| Compound | Space group | Functional | Remark | Result |
|---|---|---|---|---|
| BiCo2O6 | P-31m | r2SCAN+U | - | bulk modulus 192 GPa |
| IrPt2Sb6 | P-31m | DFT-r2SCAN | - | electrons per atom (filled shells, Sb 5p) 3.2; band centre from the Fermi level (filled shells, Sb 5p) -3.33 eV |
| Na5Sn2 | R-3m | DFT-r2SCAN | - | electrons per atom (filled shells, Sn 5s) 1.6; band centre from the Fermi level (filled shells, Sn 5s) -7.03 eV; electrons per atom (filled shells, Sn 5p) 3.6; band centre from the Fermi level (filled shells, Sn 5p) -1.69 eV |
| LaPd4Si12 | Im-3 | DFT-r2SCAN | metallic, and in good metals electrons carry most of the heat | bulk over shear modulus 16.4; longitudinal sound speed 5.14 km/s; transverse sound speed 1.22 km/s; mean sound speed 1.39 km/s; Debye temperature 160 K; minimum lattice thermal conductivity 0.63 W/(m K) |
| Li2PbThBr8 | P-1 | DFT-HSE06 | - | calculated least direct gap 4.49 eV; calculated band gap with spin-orbit coupling 3.80 eV; calculated least direct gap with spin-orbit coupling 3.82 eV |
| BaLaMnN4 | P2_1/m | DFT-r2SCAN | - | electron mass (along b) 1.1 m_e; electron mass (along c) 1.4 m_e; electron mass (normal to the bc plane) 7.4 m_e |
| SrRh6GeSb3 | P-6m2 | DFT-r2SCAN | - | absorption of a small sphere in water (400 to 700 nm) 14 μm²/μm³; absorption of a small sphere in water (700 to 1350 nm) 4.7 μm²/μm³ |
| MgMn5Ti(PO4)6 | P1 | r2SCAN+U | - | formation energy -2.50 eV/atom |
| SmBi2O4Br | P4/mmm | r2SCAN shifted to the HSE06 gap | 4f levels left out | calculated onset above band gap 0.88 eV; onset of direct absorption at 10 per μm 4.22 eV; direct absorption at 589 nm 0.00 per μm; efficiency of an ideal solar cell 0.5 μm thick by direct absorption 3.2 % |
| Sc4IrGa12 | Im-3m | DFT-r2SCAN | metallic, and in good metals electrons carry most of the heat | bulk over shear modulus 1.77; longitudinal sound speed 4.99 km/s; transverse sound speed 2.83 km/s; mean sound speed 3.15 km/s; Debye temperature 365 K; minimum lattice thermal conductivity 0.90 W/(m K) |
| Zr2Rh3Al9 | C2/c | DFT-r2SCAN | - | field gradient Vzz (Zr) -2.42 ×10²¹ V/m²; field gradient's asymmetry (Zr) 0.29; quadrupole coupling size (Zr) 10.3 MHz; highest NQR line (Zr) 3.04 MHz |
| Sc2NiPt | Fm-3m | DFT-r2SCAN | - | interband ε2 (3 eV) 7.6; interband ε2 (5 eV) 12 |
| Ba4OI6 | P6_3mc | r2SCAN+rVV10 | - | electron density of states mass 4.5 m_e; effective density of conduction states at 300 K 2.4e+20 per cm³; distance to the next conduction band 0.00 eV; hole mass 8.1 m_e; hole density of states mass 11 m_e; effective density of valence states at 300 K 8.7e+20 per cm³ |
| Sr4HfP4 | P-43n | r2SCAN+rVV10 | - | gap slope with pressure -27.0 meV/GPa; calculated gap slope with log volume 1.36 eV; calculated least direct gap slope with log volume 1.36 eV; hydrostatic bulk modulus 50.5 GPa |
| LiCo(SO4)(OH) | P2_1/c | r2SCAN+U | - | electron density of states mass 24 m_e; effective density of conduction states at 300 K 2.9e+21 per cm³; distance to the next conduction band of its spin 0.04 eV; hole mass 7.5 m_e; hole density of states mass 10 m_e; effective density of valence states at 300 K 8e+20 per cm³ |
| CaCuO2 | C2/m | DFT-r2SCAN | - | hole mass (along b) 1.1 m_e; hole mass (at 5° from c) 19 m_e |